## Au<sub>2</sub>AgCuIn (No. 160), (11-20)-oriented surface, film 8.9 angstroms in thickness
DFT (PBEsol) results
remark: doubtful
DOS near E<sub>F</sub> (about ±0.2 eV): 0.323 states/eV per atom

## LaMn<sub>3</sub>Ge<sub>2</sub> (No. 194), (10-10)-oriented surface, film 3.5 angstroms in thickness
PBEsol+DMFT results
calculated bandgap energy: 0.00 eV

## Ir3Te8 (R-3), I substituting for Te (4-fold site), 1 in 32
PET-OMAD-S (machine-learned potential) results
substitution energy E<sub>sub</sub>: 1.00 eV

## ZrSnS<sub>2</sub>Se<sub>2</sub> (No. 156), antimony substituting for sulfur (Sb<sub>S</sub>) (next to 3 Zr), substituted fraction x = 1/8
rev-vdW-DF2 results
substitution energy E<sub>sub</sub>: 2.84 eV

## SrScAgTe<sub>2</sub>Se (No. 36)
r2SCAN+rVV10 results
electron effective mass m*: 0.76 m0

## ordered Sr<sub>2</sub>InAu<sub>3</sub>Sn<sub>1.5</sub>Ge<sub>2.5</sub> (No. 42)
DFT (PBEsol) results
E<sub>form</sub>: -0.52 eV/atom

## BaNiSi (No. 64), (001)-oriented surface, film 3.8 angstroms in thickness
DFT (PBEsol) results
calculated minimum direct energy gap: 0.447 eV

## Ag<sub>2</sub>HgGeTe<sub>4</sub> (No. 82)
DFT (r2SCAN) results
calculated E<sub>LUMO</sub> − E<sub>HOMO</sub>: 0.089 eV

## Hf<sub>2</sub>Ta<sub>3</sub>Ge<sub>4</sub> (No. 14), neutral tantalum-on-germanium antisite (Ta<sub>Ge</sub>) (next to 1 Ge, 3 Hf and 5 Ta), simulation box of 36 atoms
hybrid DFT (HSE06) results
DOS near E<sub>F</sub> (about ±0.4 eV): 0.287 states/eV per atom

## B2 CoAl (No. 221), indium substituting for aluminum (In<sub>Al</sub>), substituted fraction x = 1/16
DFT (r2SCAN) results
DOS near E<sub>F</sub> (about ±0.4 eV): 0.477 states/eV per atom

## Ag<sub>2</sub>Cu<sub>3</sub> (No. 123), (100)-oriented surface, film 4.2 angstroms in thickness
DFT (r2SCAN) results
specific surface energy: 1.41 J/m2

## ordered Cd<sub>0.75</sub>Zn<sub>0.25</sub>S (No. 9), neutral missing sulfur atom (V<sub>S</sub>) (site 2 of 4), simulation box of 32 atoms
DFT (r2SCAN) results
mean outward relaxation of the nearest neighbours around the defect: -0.233 angstrom
largest host-atom relaxation distance: 0.659 angstrom

## HfRhSi (No. 62), (010)-oriented surface, film 7.8 angstroms in thickness
hybrid DFT (HSE06) results
DOS near E<sub>F</sub> (about ±0.2 eV): 0.538 states/eV per atom

## SrLaZn<sub>2</sub>Si<sub>2</sub> (No. 164), (11-20)-oriented surface, film 6.3 angstroms in thickness
HISS results
work function Φ: 3.69 eV

## Ag<sub>3</sub>CuIn (No. 62), (100)-oriented surface, film 13.9 angstroms in thickness
hybrid DFT (HSE06) results
remark: doubtful: it includes the strain energy of another functional's geometry
specific surface energy: 1.03 J/m2

## ZrRh5Si (P4/mmm), neutral Ar interstitial, 28-atom cell
DFT (PBEsol) results
DOS near E<sub>F</sub> (about ±0.4 eV): 0.732 states/eV per atom

## Ti<sub>4</sub>In<sub>2</sub>C (No. 141), (001)-oriented surface, film 6.4 angstroms in thickness
hybrid DFT (HSE06) results
DOS near E<sub>F</sub> (about ±0.2 eV): 0.515 states/eV per atom

## Ca<sub>3</sub>Mg<sub>2</sub>Au<sub>3</sub> (No. 193), neutral gold-on-magnesium antisite (Au<sub>Mg</sub>), 32-atom simulation cell, with respect to the elemental phases
r2SCAN-L results
remark: doubtful: it includes the strain energy of another functional's geometry
energy of formation: -0.35 eV

## Hf3SSe5 (Cm)
evGW0@r2SCAN results
calculated bandgap energy: 1.34 eV

## ordered Hf<sub>1.5</sub>Ti<sub>1.5</sub>CN<sub>2</sub> (No. 99), selenium substituting for nitrogen (Se<sub>N</sub>) (site 3 of 4), substituted fraction x = 1/16
DFT (PBEsol) results
remark: doubtful
substitution energy E<sub>sub</sub>: 3.43 eV

## FeNi6Ag (P4/mmm)
optPBE-vdW results
DOS near E<sub>F</sub> (about ±0.4 eV): 1.042 states/eV per atom
spin polarization near the Fermi level: -50.23 %
maximum local spin moment: 2.725 Bohr magnetons

## AlB2-type NbB2 (P6/mmm)
hybrid DFT (HSE06) results
DOS near E<sub>F</sub> (about ±0.4 eV): 0.285 states/eV per atom

## YLuTa<sub>2</sub>O<sub>8</sub> (No. 82)
DFT (PBEsol) results
volume per atom: 11.9 Å^3/atom

## ordered Na<sub>0.5</sub>Li<sub>0.5</sub>TaS<sub>2</sub> (No. 164), (11-20)-oriented surface, film 8.3 angstroms in thickness
hybrid DFT (HSE06) results
calculated minimum direct energy gap: 0.600 eV